Rb2LiBi (Cmcm), +2% biaxial strain in the (001) plane by HLE16 → calculated E_gap 1.11 eV